Simulation summary

pristine Ru(0001), reaction TiCl4 → TiCl3* + Cl* at a full inhibitor layer of aniline (bound by aniline → C6H6N* + ½ H2; 1.9 per nm²), supercell area of 1.57 nm²; r2SCAN+rVV10; qB(reacting Ru, TS) from Bader charge analysis 0.08 e; qB(reacting Ti, TS) from Bader charge analysis 1.70 e; qB(reacting Cl, TS) from Bader charge analysis -0.60 e